Simulation summary

Cs₃Bi₂F₉ (R3̄m) was studied in r2SCAN+rVV10, where its net magnetic moment μ equals 0.00 μB per atom.

LaFeRh₄ (Cmmm) was studied in PBE, where its net magnetic moment μ equals 0.00 μB per atom.

Within r2SCAN+rVV10, Rb2PdSe3S3 (Pm) is found to have a net magnetic moment μ of 0.00 μB per atom.

Within r2SCAN, Sc(OH)F₂ (Pmc2₁) is found to have a net magnetic moment μ of 0.00 μB per atom.

Cs₂CoVF₆ (Pmma) was studied in r2SCAN+U, where its net magnetic moment μ equals 0.00 μB per atom.

Within r2SCAN, TlLaHf₂S₆ (Pmc2₁) is found to have a net magnetic moment μ of 0.00 μB per atom.

Within r2SCAN+rVV10, GaAlTe₂ (Cm) is found to have a net magnetic moment μ of 0.00 μB per atom.

GdCdAlTiO₆ (Pc) was studied in r2SCANh, where its net magnetic moment μ equals 0.70 μB per atom.

Within r2SCAN, ReFeP (P6̄2m) is found to have a net magnetic moment μ of 0.00 μB per atom.

Mn₂N (P4/nmm) was studied in PBE, where its net magnetic moment μ equals 0.20 μB per atom.

RbNbCl₆ (C2/c) was studied in PBE, where its net magnetic moment μ equals 0.00 μB per atom.

Han purple (BaCuSi₂O₆) (I4/mmm) was studied in r2SCAN+rVV10, where its net magnetic moment μ equals 0.00 μB per atom.